DFT results

CrNi2Pt9 intermetallic [P4/mmm] / r²SCAN + SOC / magnetocrystalline anisotropy K: -0.33 MJ/m³ / magnetic anisotropy energy (MAE): -0.12 meV per magnetic atom
LaGd2Mg3Pd2Au [Amm2] / r2SCAN meta-GGA / V_zz(Au): 7.17 ×10²¹ V/m² / η_Q(Au): 0.19 / magnitude of the Au quadrupole coupling constant: 94.9 MHz / Au NQR frequency ν_NQR (highest line): 47.7 MHz
Hf4MnIr2 intermetallic [R-3m], 193Ir Mössbauer spectrum / r2SCAN meta-GGA / quadrupolar splitting for Ir: -0.10 mm/s / V_zz(Ir): -0.67 ×10²¹ V/m² / η_Q(Ir): 0.00
anatase (titanium(IV) oxide), Fe(i) / r²SCAN with HSE06 band edges (remark: further charges may be stable) / zero-phonon transition energy for hole capture by the q = +3 defect: 1.88 eV / relaxation energy for hole capture in charge state +3: 1.06 eV / average phonon energy for hole capture in charge state +3: 65 meV / lower-bound Huang-Rhys factor for capture of a hole by the defect with charge +3: 16.3 / classical hole capture barrier (q = +3): 0.16 eV / emission peak energy for radiative hole capture in charge state +3: 0.82 eV
Sr5Ti2N6 [C2/c], Nb on Ti's site / r²SCAN with HSE06 band edges (remark: further charges may be stable) / ε(0/+) − E_v: 1.95 eV / E_c − ε(0/+): 0.64 eV
amorphous Sc0.7La0.3O1.5 on a single-layer WS2 substrate / r2SCAN meta-GGA (remark: a learned potential made the glass; this method failed its lab check) / dielectric film density: 4.489 g/cc / relative permittivity of the insulating film at optical frequencies: 4.085
potassium gold uranium iodide KAu2UI8 [P-1] / r²SCAN+rVV10 / magnitude of the Au quadrupole coupling constant: 360 MHz / Au NQR frequency ν_NQR (highest line): 194 MHz
Ti2Mn3Ga intermetallic [P6_3/mmc] / r²SCAN + SOC / magnetocrystalline anisotropy K: 0.14 MJ/m³ / magnetic anisotropy energy (MAE): 0.026 meV per magnetic atom
niobium palladium sulfide Nb2PdS6 [C2/m], holes / r²SCAN + SOC (remark: The undoped crystal's own electrons and holes change the coefficient by 10 μV/K or more up to 10²⁰ per cm³ at 300 K, up to 10²⁰ at 600 K and up to 10²¹ at 900 K, and the second set's often at heavier doping and lower temperature too. Those values, of which some even have their sign reversed, hang on the overlap, and on giving electrons and holes the same relaxation time. r2SCAN can close a real gap. HSE06 gives these bands a gap of 0.01 eV) / (S²σ/τ)_max at T = 900 K: 0.30 ×10¹⁰ W/(m K² s)
Ta3V3Pt2 intermetallic [R32] / r2SCAN meta-GGA / Curie–Weiss θ: 49 K
monoclinic Cu2SiS3 [Cc] / r2SCAN meta-GGA (remark: signs depend on the cell's orientation) / electronic contribution to the electro-optic coefficient r51: -0.51 pm/V
ZnSiP [C2/m], holes / HSE06 + SOC / largest ratio of power factor to scattering time at 300 K with a thermopower of at least 100 μV/K in magnitude: 4.3 ×10¹⁰ W/(m K² s)
PdPtAl intermetallic [Pnma] / r2SCAN meta-GGA / V_zz(Pt): -15.2 ×10²¹ V/m² / η_Q(Pt): 0.33
lanthanum manganese aluminum sulfide La3MnAlS7 [P6_3] / r2SCAN meta-GGA / magnon bandwidth: 38 meV / highest magnon speed: 18 km s⁻¹
Ca3 Cr2 La1 O12 Ti2 [P1] / r²SCAN+U shifted to the HSE06 gap / linear absorption coefficient (direct transitions, 589 nm): 2.0 per μm
Al2 B2 F2 O6 Sn1 [I4_1/amd], V(B) / HSE06 hybrid DFT (remark: further charges may be stable) / ε(-/+) − E_v: 1.32 eV
Sb8 Te9 [R-3m], holes / r²SCAN + SOC (remark: The undoped crystal's own electrons and holes change the coefficient by 10 μV/K or more up to 10¹⁹ per cm³ at 300 K, up to 10²⁰ at 600 K and up to 10²⁰ at 900 K, and the second set's often at heavier doping and lower temperature too. Those values, of which some even have their sign reversed, hang on the overlap, and on giving electrons and holes the same relaxation time. r2SCAN can close a real gap. HSE06 gives these bands no gap) / (S²σ/τ)_max at T = 300 K: 4.6 ×10¹⁰ W/(m K² s)
O8 Sc1 Se2 V1 [P2_1/c], Sc(i) / r²SCAN with HSE06 band edges (remark: further charges may be stable) / number of unpaired spins in charge state +2: 1
Ir2 Mg2 Pt1 Y3 Zn1 [Amm2], 193Ir Mössbauer spectrum / r2SCAN meta-GGA / quadrupolar splitting for Ir: 2.87 mm/s / V_zz(Ir): 17.9 ×10²¹ V/m² / η_Q(Ir): 0.50
platinum(IV) fluoride [Fdd2], Mn(Pt), Δμ at the growth limit of lowest defect ΔH_f / r²SCAN with HSE06 band edges / formation energy in the 0 charge state with the Fermi level at the valence band maximum: 0.03 eV / formation energy in the -1 charge state with the Fermi level at the valence band maximum: 3.00 eV
Ca4(CN2)N2 [Pnma], electrons / HSE06 + SOC / thermoelectric power (TEP) at 300 K with doping of 1e+21 per cubic centimetre: -14 μV K⁻¹
ordered GeSe0.25S0.75 [P-1], Fe(Ge), Wyckoff position 2i (0.38, 0.25, 0.88) / r²SCAN+rVV10 with HSE06 band edges (remark: further charges may be stable) / ε(-/0) − E_v: 1.12 eV / E_c − ε(-/0): 0.51 eV / ε(2-/-) − E_v: 1.42 eV / E_c − ε(2-/-): 0.21 eV / ε(3-/2-) − E_v: 1.48 eV / E_c − ε(3-/2-): 0.15 eV
C20H26MnN4O12S2 [P-1] / r²SCAN + SOC / magnetocrystalline anisotropy K: 0.0024 MJ/m³ / magnetic anisotropy energy (MAE): 0.0089 meV per magnetic atom
Hf5Ir3 [P63/mcm], 193Ir Mössbauer spectrum / r2SCAN meta-GGA / quadrupolar splitting for Ir: -0.79 mm/s / V_zz(Ir): -4.76 ×10²¹ V/m² / η_Q(Ir): 0.68